Computed values

With r2SCAN, we obtain for ordered Sc0.25Al0.75N in Cm, monoclinic a shear modulus of 90 GPa and a Young's modulus of 233 GPa.

With r2SCAN+U, we obtain for Li2Ni3RhO8 in C2/m, monoclinic a density of 5.11 g/cm³ and an energy above competing phases of 16 meV/atom.